Relaxed structures from a DFT study of these cases:
- an O vacancy with added 2 F near the interface of amorphous ZrO2 on amorphous SiO2
- an O vacancy near the interface of amorphous ZrO2 on amorphous SiO2

They can include metastable forms and reference structures, such as a clean host or a free molecule. Learned potentials proposed many of the starting structures, and made any amorphous part.

A periodic cell (F2O149Si35Zr40), relaxed in r2SCAN:
226
Lattice="11 0 0 0 11 0 0 0 24.5741" pbc="T T T"
O 7.055 3.663 0.124
Zr 8.069 7.366 0.134
Si 8.025 2.341 0.211
Zr 3.275 10.756 0.243
O 0.769 8.649 0.514
O 1.231 3.272 0.567
O 7.06 1.213 0.93
Zr 4.344 7.596 0.917
O 9.349 2.775 1.078
Zr 10.626 4.652 1.163
O 1.563 0.274 1.315
O 8.744 5.751 1.347
O 6.269 8.015 1.283
Zr 10.778 10.283 1.312
O 9.035 8.679 1.495
Zr 7.295 10.076 1.551
O 3.952 0.871 1.885
O 3.398 9.258 1.906
O 9.087 0.152 2.065
Zr 2.233 2.147 2.132
O 0.592 5.944 2.351
O 4.163 3.331 2.466
O 3.414 6.694 2.481
Zr 5.677 1.942 2.682
O 5.848 10.812 2.942
O 7.412 2.969 2.951
Zr 7.827 4.963 3.03
O 0.225 9.141 3.047
O 0.266 1.65 3.072
Zr 9.312 1.933 3.187
O 9.806 4.171 3.243
Zr 1.664 7.656 3.287
O 7.609 9.24 3.439
O 1.726 3.663 3.461
O 5.886 5.447 3.5
Zr 3.703 10.473 3.54
Zr 3.865 5.003 3.649
Zr 9.39 8.333 3.633
O 2.617 1.1 4.022
O 8.255 6.643 4.141
Zr 0.326 5.071 4.426
O 8.282 0.641 4.49
O 2.769 8.801 4.515
O 10.911 7.137 4.607
O 5.468 1.725 4.66
O 2.19 6.046 4.663
Zr 6.705 10.233 4.95
Zr 1.168 2.092 5.107
O 4.705 10.257 5.241
O 10.002 2.457 5.314
O 3.884 3.924 5.383
O 7.531 4.406 5.356
Zr 6.568 6.298 5.5
O 6.198 8.273 5.48
O 4.527 6.328 5.639
O 9.318 9.024 5.601
O 0.326 0.237 5.717
O 1.262 3.985 5.918
Zr 9.279 0.456 6.249
O 10.121 5.317 6.172
Zr 4.178 8.425 6.196
Zr 4.5 2.229 6.356
Zr 8.878 3.729 6.615
Zr 9.878 7.289 6.642
O 2.466 1.739 6.726
Zr 2.802 5.242 6.688
O 7.396 10.678 6.839
O 7.903 6.637 7.085
O 0.64 8.118 7.24
O 2.922 9.827 7.157
Zr 0.992 10.127 7.236
O 8.408 1.903 7.327
O 4.924 0.616 7.56
O 3.217 7.083 7.612
O 5.976 2.911 7.657
O 3.436 3.785 8.044
O 5.081 8.867 7.96
O 10.098 10.644 7.997
O 1.282 5.548 8.161
O 0.093 3.003 8.254
Zr 6.786 0.995 8.363
O 5.659 5.75 8.443
O 8.802 4.277 8.62
Zr 1.913 2.312 8.708
O 1.619 0.262 8.844
O 9.832 6.715 8.907
Zr 3.809 10.553 8.943
Zr 7.716 6.101 9.125
Zr 1.685 7.395 9.055
Zr 5.16 3.917 9.335
Zr 10.803 4.698 9.303
Zr 4.789 7.479 9.35
O 3.632 1.627 9.664
O 3.1 8.759 9.681
O 0.379 8.896 9.707
O 5.96 10.577 9.716
O 8.471 1.06 9.815
O 6.783 7.718 9.791
Zr 10.192 10.755 10.003
O 6.109 2.231 10.194
O 3.318 6.204 10.155
O 6.91 4.606 10.33
O 8.82 9.211 10.37
O 1.438 3.709 10.482
Zr 8.087 2.932 10.648
O 0.767 6.367 10.763
O 0.081 1.237 10.913
Zr 10.239 7.779 10.96
Zr 6.934 9.461 10.994
O 9.867 3.909 11.05
F 8.613 6.486 11.122
O 4.107 3.856 11.184
O 5.053 8.395 11.384
O 3.857 10.743 11.461
Zr 4.286 1.804 11.612
Zr 2.587 5.159 11.652
F 10.664 9.556 11.98
Zr 0.25 2.787 12.06
Si 4.127 9.383 12.277
O 7.44 10.815 12.365
O 2.437 2.072 12.528
O 8.141 2.349 12.535
O 5.647 1.655 13.028
O 2.823 8.723 12.99
O 9.97 7.208 13.112
Si 7.194 1.185 13.173
O 7.382 8.188 13.235
O 1.03 4.444 13.285
O 3.479 5.988 13.26
O 5.16 9.719 13.533
O 0.315 1.882 13.873
Si 8.489 7.235 13.935
Si 1.868 1.501 13.959
O 2.084 10.931 14.075
O 7.835 5.832 14.336
Si 6.159 8.709 14.284
Si 2.209 9.377 14.344
O 9.702 4.113 14.526
Si 4.347 6.074 14.599
O 5.406 7.334 14.636
Si 10.753 7.539 14.613
O 0.753 8.752 14.623
O 7.559 0.968 14.74
Si 0.273 4.584 14.734
O 5.091 4.634 14.793
O 2.743 2.227 15.091
O 0.415 6.18 15.085
O 9.28 7.862 15.243
Si 8.428 4.69 15.359
O 6.998 9.474 15.437
O 3.142 9.163 15.641
O 7.216 3.754 15.899
Si 7.707 10.892 15.912
O 3.512 6.283 15.992
O 0.738 3.877 16.105
Si 5.598 3.868 16.134
O 4.938 2.405 16.408
O 9.257 10.885 16.422
Si 3.384 1.957 16.544
O 9.113 5.366 16.648
O 3.073 0.438 16.966
O 0.325 1.411 17.067
Si 3.358 9.864 17.087
O 6.926 0.315 17.258
Si 0.927 2.905 17.38
O 5.087 4.752 17.416
Si 4.223 6.139 17.446
Si 10.014 0.64 17.65
O 2.533 2.838 17.613
O 4.868 9.812 17.562
O 5.327 7.283 17.727
Si 8.967 5.693 18.213
O 2.481 9.036 18.157
Si 6.164 10.358 18.295
O 9.157 1.801 18.425
O 7.675 6.561 18.461
O 3.102 6.415 18.587
O 0.195 3.41 18.742
O 10.258 6.527 18.69
O 6.992 9.032 18.725
Si 6.474 7.505 18.841
O 10.366 10.553 18.8
O 8.752 4.327 19.032
Si 9.7 3.062 19.303
Si 2.65 7.846 19.255
O 5.89 0.207 19.633
O 1.235 7.644 19.942
Si 10.702 7.223 20.076
O 5.975 7.112 20.333
Si 9.85 10.179 20.297
O 3.705 8.336 20.399
O 9.857 8.568 20.416
O 8.354 10.721 20.574
Si 6.938 0.452 20.837
O 9.631 2.79 20.907
O 7.148 2.037 20.997
O 10.498 6.145 21.276
Si 4.759 7.513 21.33
O 10.841 10.89 21.366
Si 8.3 2.791 21.845
O 3.962 6.224 21.897
O 7.769 4.268 22.227
O 6.264 10.892 22.184
O 5.409 8.427 22.519
Si 0.377 0.317 22.825
O 0.946 1.853 22.816
Si 10.692 6.562 22.837
O 1.053 7.497 22.764
O 5.19 4.18 22.942
O 2.583 4.083 22.963
Si 3.864 5.109 23.091
O 1.672 10.263 23.14
Si 6.121 9.704 23.241
O 8.505 1.999 23.258
O 9.449 7.443 23.323
Si 6.683 4.594 23.401
Si 1.957 2.78 23.714
Si 1.586 8.657 23.718
O 6.767 6.134 23.803
O 10.837 5.334 23.883
O 3.17 8.614 24.048
O 7.512 9.358 24.002
O 10.379 10.997 24.027
O 3.093 1.761 24.263
O 3.889 5.912 24.486
O 5.239 10.229 24.51

A periodic cell (F2O149Si35Zr40), relaxed in HSE06:
226
Lattice="11 0 0 0 11 0 0 0 24.5741" pbc="T T T"
O 7.043 3.7 0.123
Si 8.017 2.395 0.239
Zr 8.063 7.363 0.153
Zr 3.297 10.783 0.26
O 0.747 8.754 0.491
O 1.24 3.276 0.576
Zr 4.348 7.623 0.919
O 7.052 1.27 0.958
O 9.321 2.824 1.129
Zr 10.653 4.65 1.205
O 6.26 8.01 1.247
O 1.616 0.309 1.292
Zr 10.805 10.383 1.331
O 9.048 8.755 1.399
Zr 7.281 10.095 1.498
O 8.754 5.876 1.551
O 3.997 0.893 1.905
O 9.048 0.158 2.037
O 3.395 9.275 1.955
Zr 2.26 2.139 2.12
O 0.683 5.895 2.334
O 4.206 3.392 2.541
O 3.498 6.708 2.513
Zr 5.692 1.976 2.723
O 0.208 1.526 3.016
O 7.413 3.029 3.049
O 0.242 9.127 2.976
O 5.883 10.8 2.956
Zr 9.277 1.906 3.186
O 9.863 4.147 3.282
Zr 7.944 5.004 3.256
Zr 1.729 7.69 3.293
O 7.562 9.107 3.306
Zr 9.382 8.286 3.426
O 1.614 3.531 3.453
Zr 3.773 10.48 3.56
Zr 4.038 5.083 3.731
O 6.024 5.478 3.732
O 2.575 1.027 3.974
O 8.242 0.606 4.448
Zr 0.422 5.038 4.398
O 8.409 6.656 4.388
O 10.988 7.152 4.462
O 5.349 1.684 4.638
O 2.789 8.793 4.57
O 2.251 6.01 4.657
Zr 6.767 10.078 4.886
Zr 1.135 2.019 5.028
O 9.99 2.367 5.31
O 9.271 9.096 5.324
O 4.769 10.156 5.258
O 3.895 3.884 5.375
O 7.704 4.425 5.596
O 6.241 8.164 5.582
O 0.273 0.2 5.665
O 4.542 6.293 5.656
Zr 6.607 6.195 5.821
O 1.303 3.894 5.883
O 10.221 5.338 6.099
Zr 9.21 0.418 6.226
Zr 9.898 7.363 6.264
Zr 4.234 8.38 6.256
Zr 4.476 2.175 6.377
O 2.421 1.596 6.679
Zr 2.824 5.174 6.661
O 7.335 10.704 6.729
Zr 9.149 3.658 6.751
O 8.161 6.837 7.155
O 0.509 8.136 7.194
Zr 0.928 10.207 7.215
O 8.501 1.845 7.48
O 2.804 9.595 7.459
O 4.86 0.547 7.603
O 5.907 2.891 7.589
O 3.305 6.99 7.585
O 9.988 10.338 7.841
O 3.469 3.713 8.015
O 5.143 8.791 8.036
O 0.09 3.152 8.147
O 1.28 5.599 8.069
O 5.96 5.794 8.145
Zr 6.726 0.909 8.365
Zr 1.883 2.324 8.56
O 8.904 4.36 8.668
O 1.02 0.495 8.778
Zr 1.762 7.481 8.789
Zr 7.871 6.162 9.063
Zr 3.903 10.394 9.097
Zr 5.307 4.01 9.291
Zr 10.915 4.738 9.415
Zr 4.993 7.45 9.508
O 8.14 10.873 9.529
O 3.398 1.365 9.645
O 9.838 6.602 9.562
O 3.25 8.479 9.806
O 0.557 8.957 9.756
O 5.753 10.661 9.843
O 7.067 7.774 9.904
Zr 10.164 10.828 9.86
O 6.477 2.341 9.965
O 3.978 5.772 10.055
O 1.428 3.513 10.418
O 6.941 4.838 10.366
O 1.248 6.283 10.54
O 9.677 1.744 10.583
Zr 8.159 3.167 10.834
Zr 7.242 9.662 10.894
O 4.13 3.567 11.043
Zr 10.638 7.781 11.048
O 9.337 9.306 11.089
O 9.96 4.143 11.192
F 0.534 0.435 11.371
O 5.212 8.436 11.417
Zr 2.736 5.039 11.463
O 3.678 10.566 11.463
Zr 4.03 1.612 11.61
Zr 0.167 2.534 11.906
F 8.98 6.626 12.302
Si 4.208 9.32 12.334
O 7.396 10.995 12.313
O 2.308 1.921 12.559
O 7.808 2.584 12.654
O 0.455 7.633 12.803
O 5.422 1.599 12.97
O 3.465 5.874 13.104
Si 6.993 1.28 13.189
O 0.861 4.165 13.157
O 7.341 8.273 13.199
O 3.015 8.647 13.216
O 5.216 9.829 13.539
O 0.131 1.715 13.75
Si 8.392 7.174 13.714
Si 1.675 1.342 13.977
O 1.883 10.774 14.121
Si 6.148 8.739 14.255
Si 0.164 7.477 14.364
O 9.501 4.136 14.466
O 7.707 5.961 14.483
Si 4.299 6.099 14.467
O 5.333 7.366 14.465
O 9.577 7.837 14.546
Si 2.364 9.316 14.549
Si 0.12 4.442 14.581
O 7.355 0.972 14.74
O 5.043 4.678 14.728
O 0.386 6.002 14.913
O 2.551 2.072 15.101
O 1.104 8.51 15.143
Si 8.333 4.756 15.398
O 6.981 9.425 15.465
O 3.457 6.375 15.844
O 3.425 9.403 15.766
O 7.116 3.83 15.947
Si 7.545 10.908 15.918
O 0.518 3.716 15.966
Si 5.496 3.947 16.102
O 4.788 2.509 16.342
Si 3.262 2.017 16.545
O 9.071 10.941 16.483
O 9.086 5.385 16.672
O 0.219 1.367 17.121
O 6.655 0.32 17.196
O 3.072 0.555 17.166
Si 0.776 2.899 17.317
O 4.959 4.852 17.349
Si 4.157 6.268 17.312
Si 3.319 9.983 17.27
O 2.382 2.947 17.538
O 5.303 7.38 17.563
Si 9.892 0.634 17.701
O 4.678 9.836 18.064
Si 8.866 5.7 18.23
O 2.285 9.118 18.159
O 7.56 6.563 18.408
Si 6.111 10.409 18.394
O 9.056 1.796 18.492
O 3.059 6.553 18.462
O 0.06 3.462 18.662
Si 6.399 7.573 18.737
O 6.998 9.08 18.674
O 10.12 6.537 18.77
O 10.243 10.534 18.833
O 8.626 4.333 19.044
Si 2.543 7.908 19.217
Si 9.61 3.094 19.302
O 5.997 0.302 19.708
O 1.169 7.579 19.924
Si 10.639 7.212 20.129
O 5.846 7.205 20.213
O 3.563 8.373 20.403
Si 9.842 10.184 20.364
O 9.855 8.58 20.509
O 8.373 10.725 20.744
Si 6.982 0.504 20.947
O 9.642 2.858 20.915
O 7.182 2.085 21.09
O 10.483 6.145 21.342
Si 4.676 7.571 21.269
O 10.886 10.918 21.368
Si 8.345 2.855 21.892
O 3.951 6.258 21.873
O 7.801 4.326 22.255
O 6.237 10.956 22.26
O 5.36 8.482 22.448
Si 0.429 0.358 22.819
O 1.012 1.887 22.798
O 1.054 7.518 22.804
O 5.201 4.231 22.919
Si 10.691 6.587 22.888
O 2.605 4.12 22.99
Si 3.877 5.158 23.076
O 1.718 10.302 23.125
Si 6.094 9.701 23.233
O 8.557 2.07 23.305
Si 6.686 4.628 23.4
O 9.443 7.457 23.363
Si 1.991 2.808 23.727
Si 1.584 8.711 23.721
O 6.779 6.159 23.811
O 10.445 0.077 24.037
O 10.811 5.37 23.954
O 7.484 9.331 23.977
O 3.161 8.657 24.09
O 3.122 1.797 24.304
O 3.913 5.97 24.465
O 5.248 10.205 24.542

A periodic cell (F2O149Si35Zr40), relaxed in HSE06:
226
Lattice="11 0 0 0 11 0 0 0 24.5741" pbc="T T T"
O 6.988 3.713 0.085
Zr 8.025 7.389 0.128
Si 7.951 2.404 0.214
Zr 3.29 10.817 0.258
O 0.726 8.794 0.538
O 1.193 3.289 0.572
Zr 4.313 7.637 0.913
O 7.011 1.292 0.975
O 9.267 2.838 1.087
Zr 10.601 4.661 1.178
O 6.224 8.036 1.217
O 1.62 0.33 1.3
O 9.001 8.774 1.398
Zr 10.792 10.456 1.369
O 8.705 5.899 1.523
Zr 7.238 10.132 1.501
O 3.987 0.932 1.91
O 3.416 9.318 1.939
O 9.003 0.173 2.06
Zr 2.24 2.166 2.119
O 0.648 5.912 2.297
O 3.458 6.734 2.508
O 4.165 3.416 2.571
Zr 5.656 2.008 2.793
O 0.162 1.533 2.957
O 7.379 3.063 3.05
O 0.195 9.187 2.992
O 5.869 10.852 2.995
Zr 9.239 1.937 3.161
O 9.818 4.168 3.244
Zr 7.896 5.05 3.235
Zr 1.674 7.722 3.26
O 7.505 9.132 3.311
Zr 9.333 8.333 3.404
O 1.572 3.545 3.45
Zr 3.769 10.512 3.554
Zr 3.988 5.118 3.746
O 5.979 5.497 3.721
O 2.549 1.052 3.982
Zr 0.39 5.069 4.346
O 8.385 6.691 4.366
O 10.942 7.194 4.41
O 8.189 0.649 4.467
O 2.766 8.818 4.517
O 2.199 6.05 4.642
O 5.264 1.725 4.707
Zr 6.778 10.07 4.937
Zr 1.12 2.052 5.043
O 4.776 10.136 5.239
O 9.981 2.394 5.277
O 9.186 9.148 5.336
O 3.799 3.877 5.391
O 0.237 0.212 5.587
O 7.657 4.446 5.555
O 4.49 6.27 5.628
O 6.232 8.139 5.571
O 1.214 3.933 5.867
Zr 6.559 6.187 5.851
O 10.174 5.382 6.011
Zr 9.211 0.484 6.202
Zr 9.851 7.391 6.215
Zr 4.191 8.348 6.174
Zr 4.348 2.199 6.442
O 2.308 1.588 6.748
Zr 9.128 3.726 6.665
Zr 2.738 5.149 6.684
O 7.393 10.685 6.829
O 0.436 8.271 7.089
Zr 1.014 10.282 7.133
O 8.155 6.825 7.161
O 8.369 1.951 7.317
O 2.817 9.492 7.307
O 4.86 0.539 7.579
O 3.33 6.951 7.618
O 5.836 2.873 7.676
O 5.114 8.841 7.933
O 1.136 5.731 7.963
O 10.172 10.755 7.952
O 3.351 3.732 8.053
O 5.928 5.784 8.078
O 0.198 3.162 8.234
Zr 6.732 1.008 8.342
O 8.965 4.366 8.585
Zr 1.712 7.584 8.694
O 1.72 0.153 8.831
Zr 1.809 2.194 8.89
Zr 3.824 10.463 8.998
Zr 7.847 6.095 9.054
Zr 5.168 3.997 9.341
Zr 4.933 7.473 9.333
Zr 10.952 4.811 9.401
O 0.46 8.971 9.592
O 3.628 1.563 9.665
O 9.774 6.58 9.659
O 3.215 8.57 9.735
O 6.047 10.552 9.705
O 8.545 1.089 9.829
O 6.921 7.622 9.903
O 3.992 5.809 10.032
Zr 10.269 10.835 9.969
O 6.143 2.272 10.147
O 6.956 4.654 10.244
O 1.247 6.466 10.443
O 0.331 1.444 10.523
O 1.52 3.817 10.537
O 8.988 9.223 10.533
Zr 8.107 2.928 10.642
Zr 10.616 7.904 11.034
Zr 7.058 9.445 11.002
O 9.917 3.856 11.05
O 4.136 3.732 11.22
O 5.132 8.413 11.358
O 3.838 10.674 11.376
Zr 2.785 5.255 11.49
Zr 4.292 1.748 11.597
F 10.932 9.916 11.829
Zr 0.339 2.79 12.054
F 8.855 6.6 12.142
Si 4.158 9.357 12.249
O 7.464 10.814 12.355
O 2.452 1.988 12.531
O 8.107 2.353 12.507
O 0.366 7.237 12.748
O 5.647 1.614 13.006
O 2.903 8.675 13.023
O 7.221 8.173 13.108
Si 7.193 1.173 13.166
O 3.465 5.943 13.235
O 0.868 4.266 13.422
O 5.154 9.765 13.509
Si 8.294 7.064 13.58
O 0.259 1.638 13.683
Si 1.826 1.38 13.924
O 2.156 10.845 14.092
Si 6.115 8.709 14.242
O 7.66 5.809 14.317
Si 0.066 7.431 14.3
O 9.465 7.772 14.391
Si 2.311 9.303 14.408
Si 4.314 6.076 14.592
O 5.348 7.345 14.581
O 7.569 0.939 14.726
O 9.555 4.137 14.743
O 5.047 4.642 14.81
Si 0.152 4.532 14.856
O 0.918 8.659 14.87
O 2.565 2.16 15.116
O 0.331 6.111 15.166
O 7.035 9.407 15.371
Si 8.274 4.805 15.459
O 3.314 9.157 15.666
Si 7.669 10.843 15.885
O 7.129 3.804 16.01
O 3.528 6.324 16.004
O 0.607 3.8 16.216
Si 5.508 3.862 16.157
O 4.861 2.389 16.317
Si 3.329 1.919 16.515
O 9.184 10.816 16.476
O 8.783 5.728 16.677
O 3.159 0.4 16.976
O 0.296 1.306 17.097
Si 3.363 9.83 17.131
O 6.773 0.236 17.165
Si 0.894 2.796 17.436
O 4.932 4.674 17.448
Si 4.268 6.16 17.445
O 2.501 2.762 17.623
Si 9.983 0.55 17.685
O 5.558 7.115 17.655
O 4.798 9.639 17.783
O 2.361 9.077 18.146
Si 8.922 5.723 18.278
Si 6.155 10.285 18.296
O 9.129 1.7 18.47
O 3.218 6.564 18.602
O 10.275 6.466 18.722
O 7.064 8.996 18.668
O 0.216 3.251 18.836
O 8.792 4.226 18.825
O 10.34 10.476 18.837
Si 6.508 7.491 18.905
O 7.743 6.513 18.974
Si 9.682 2.988 19.296
Si 2.606 7.926 19.266
O 5.934 0.167 19.614
O 1.223 7.585 19.942
Si 10.694 7.187 20.103
O 5.808 7.268 20.335
Si 9.842 10.142 20.345
O 3.562 8.476 20.469
O 9.871 8.536 20.47
O 8.346 10.673 20.64
Si 6.936 0.425 20.842
O 9.563 2.822 20.907
O 7.119 2.01 20.99
O 10.509 6.139 21.329
Si 4.62 7.62 21.355
O 10.82 10.899 21.398
Si 8.238 2.801 21.842
O 3.851 6.306 21.897
O 7.691 4.277 22.178
O 6.206 10.894 22.169
O 5.301 8.469 22.574
Si 0.382 0.372 22.832
O 0.967 1.9 22.791
O 1.012 7.555 22.835
O 5.131 4.265 22.895
Si 10.66 6.609 22.875
O 2.538 4.144 22.987
Si 3.808 5.182 23.079
O 1.674 10.326 23.142
Si 6.075 9.729 23.245
O 8.44 2.038 23.269
O 9.4 7.475 23.327
Si 6.63 4.634 23.359
Si 1.941 2.825 23.723
O 6.773 6.163 23.766
Si 1.543 8.745 23.754
O 10.763 5.388 23.937
O 7.471 9.375 23.979
O 10.41 0.115 24.067
O 3.126 8.691 24.105
O 3.086 1.829 24.299
O 3.866 5.977 24.476
O 5.25 10.297 24.536

A periodic cell (O150Si35Zr40), relaxed in r2SCAN:
225
Lattice="11 0 0 0 11 0 0 0 24.5741" pbc="T T T"
O 6.995 3.691 0.099
Zr 8.032 7.352 0.126
Si 7.982 2.389 0.204
Zr 3.244 10.78 0.238
O 0.703 8.705 0.477
O 1.193 3.276 0.562
O 7.026 1.26 0.939
Zr 4.311 7.611 0.904
O 9.292 2.818 1.092
Zr 10.615 4.665 1.198
O 6.233 8.005 1.246
O 1.561 0.304 1.288
Zr 10.755 10.344 1.304
O 9.026 8.729 1.406
O 8.712 5.854 1.507
Zr 7.251 10.085 1.496
O 3.955 0.883 1.883
O 9.028 0.155 2.045
O 3.325 9.249 1.954
Zr 2.228 2.159 2.109
O 0.626 5.946 2.344
O 4.178 3.373 2.504
O 3.466 6.698 2.511
Zr 5.674 1.966 2.701
O 5.84 10.791 2.949
O 0.21 1.595 3.027
O 7.391 3.029 3.025
O 0.216 9.14 2.991
Zr 9.255 1.927 3.174
Zr 7.881 5.021 3.228
O 9.832 4.161 3.278
Zr 1.704 7.7 3.284
O 7.535 9.108 3.321
O 1.638 3.601 3.442
Zr 9.36 8.286 3.471
Zr 3.734 10.476 3.555
Zr 3.978 5.052 3.717
O 5.964 5.468 3.699
O 2.589 1.066 3.999
O 8.213 0.623 4.446
Zr 0.376 5.066 4.426
O 8.371 6.641 4.392
O 10.962 7.174 4.528
O 5.388 1.693 4.648
O 2.762 8.807 4.588
O 2.227 6.031 4.679
Zr 6.737 10.095 4.896
Zr 1.119 2.054 5.031
O 9.955 2.394 5.32
O 4.733 10.191 5.275
O 3.849 3.844 5.374
O 9.227 9.104 5.377
O 0.253 0.214 5.604
O 7.634 4.403 5.585
O 6.213 8.167 5.564
O 4.529 6.267 5.691
O 1.275 3.902 5.897
Zr 6.606 6.2 5.872
O 10.174 5.342 6.147
Zr 9.209 0.423 6.215
Zr 4.206 8.38 6.253
Zr 4.473 2.151 6.375
Zr 9.907 7.396 6.369
O 2.348 1.508 6.747
Zr 9.071 3.668 6.747
Zr 2.834 5.196 6.676
O 7.339 10.683 6.755
O 8.134 6.842 7.209
O 0.541 8.275 7.176
Zr 1.026 10.366 7.207
O 8.503 1.835 7.521
O 2.821 9.583 7.473
O 4.843 0.538 7.615
O 5.912 2.877 7.59
O 3.357 6.997 7.667
O 10.07 10.429 7.847
O 3.463 3.717 8.034
O 1.265 5.671 7.977
O 5.159 8.85 8.003
O 0.139 3.108 8.182
O 6.011 5.77 8.197
Zr 6.728 0.87 8.383
Zr 1.932 2.327 8.655
O 8.914 4.327 8.701
Zr 1.715 7.577 8.784
O 1.191 0.432 8.976
Zr 3.894 10.43 9.14
Zr 7.937 6.191 9.195
Zr 5.333 4.003 9.312
Zr 10.971 4.771 9.33
O 9.964 6.675 9.292
Zr 4.996 7.49 9.445
O 8.182 10.893 9.579
O 3.54 1.462 9.688
O 7.052 7.842 9.837
O 3.231 8.517 9.821
O 0.514 8.985 9.843
O 5.771 10.645 9.873
Zr 10.188 10.727 9.868
O 6.51 2.314 9.986
O 4.048 5.778 10.052
O 6.995 4.777 10.42
O 1.487 3.605 10.459
O 1.264 6.296 10.474
O 10.063 1.575 10.806
Zr 8.228 3.131 10.768
Zr 7.261 9.634 10.985
O 4.177 3.611 11.122
O 9.98 4.187 11.143
Zr 10.558 7.642 11.114
O 9.37 9.334 11.18
Zr 2.808 5.146 11.45
O 5.187 8.44 11.393
O 3.665 10.605 11.48
Zr 4.096 1.656 11.667
O 8.871 6.675 11.832
Zr 0.219 2.786 12.038
O 7.389 0.039 12.343
Si 4.186 9.32 12.318
O 2.251 1.904 12.495
O 7.925 2.6 12.619
O 0.552 7.313 12.779
O 5.491 1.697 13.039
O 7.284 8.292 13.045
O 3.478 5.942 13.135
O 2.969 8.62 13.146
Si 7.064 1.343 13.22
Si 8.345 7.062 13.297
O 0.829 4.228 13.394
O 5.187 9.82 13.534
O 0.121 1.639 13.718
Si 1.674 1.327 13.952
O 7.65 5.863 14.14
O 1.978 10.78 14.066
Si 6.188 8.74 14.198
Si 0.08 7.412 14.309
O 9.487 7.715 14.256
Si 4.324 6.131 14.498
O 5.381 7.375 14.489
Si 2.299 9.271 14.479
O 9.508 4.169 14.673
O 5.006 4.674 14.724
O 7.439 1.033 14.766
Si 0.102 4.516 14.823
O 0.928 8.601 14.983
O 2.535 2.097 15.067
O 0.341 6.077 15.159
Si 8.224 4.903 15.326
O 7.049 9.443 15.375
O 3.327 9.243 15.72
O 7.099 3.887 15.918
O 3.519 6.408 15.901
Si 7.614 10.899 15.888
Si 5.483 3.919 16.078
O 4.845 2.439 16.242
O 0.529 3.741 16.168
O 9.147 10.891 16.436
Si 3.323 1.957 16.477
O 8.726 5.809 16.576
O 3.197 0.467 17.034
O 0.311 1.277 17.125
O 6.727 0.258 17.191
Si 3.351 9.891 17.194
Si 0.875 2.796 17.415
O 4.889 4.734 17.364
Si 4.251 6.234 17.351
O 2.487 2.831 17.555
O 5.56 7.166 17.566
Si 9.961 0.548 17.676
O 4.763 9.645 17.884
Si 8.88 5.738 18.176
O 2.304 9.159 18.184
Si 6.144 10.295 18.332
O 9.124 1.692 18.488
O 3.206 6.641 18.515
O 8.776 4.223 18.697
O 10.233 6.466 18.661
O 7.073 9.006 18.663
O 0.21 3.27 18.815
Si 6.488 7.5 18.85
O 10.271 10.424 18.798
O 7.702 6.491 18.927
Si 2.566 7.955 19.249
Si 9.665 3.02 19.256
O 5.929 0.162 19.663
O 1.187 7.548 19.901
Si 10.654 7.153 20.06
O 5.752 7.266 20.266
Si 9.812 10.109 20.323
O 3.503 8.466 20.488
O 9.836 8.501 20.461
O 8.334 10.658 20.68
Si 6.934 0.43 20.884
O 9.548 2.902 20.874
O 7.125 2.019 21.004
O 10.475 6.093 21.284
Si 4.597 7.608 21.328
O 10.825 10.877 21.342
Si 8.244 2.833 21.833
O 3.858 6.28 21.888
O 7.671 4.298 22.193
O 6.204 10.924 22.228
O 5.311 8.459 22.533
Si 0.353 0.334 22.795
O 0.925 1.871 22.785
Si 10.648 6.563 22.832
O 1.008 7.507 22.763
O 5.108 4.227 22.922
O 2.512 4.117 22.957
Si 3.784 5.156 23.072
O 1.65 10.289 23.115
Si 6.064 9.707 23.25
O 8.484 2.061 23.254
O 9.388 7.433 23.294
Si 6.604 4.618 23.381
Si 1.917 2.798 23.7
Si 1.537 8.688 23.698
O 6.714 6.15 23.799
O 10.77 5.363 23.925
O 10.361 0.047 24.011
O 7.467 9.345 23.977
O 3.118 8.651 24.066
O 3.065 1.792 24.261
O 3.817 5.947 24.476
O 5.221 10.221 24.559
